Simulation summary

Q: What does r2SCAN+rVV10 give for H2 adsorbed on a full inhibitor layer of 3-hexyne (bound by hexyne + H* → C6H11*; 3.0 per nm²) on hydroxylated monoclinic ZrO₂(1̄11) facet bearing 4.5 bridging OH groups per square nanometer (slab cell with a surface area of 1.33 nm²)?
A: The nearest-neighbour distance from the molecule's H to surface Zr is 2.52 Å and the net Bader charge on the adsorbed molecule is 0.00 e.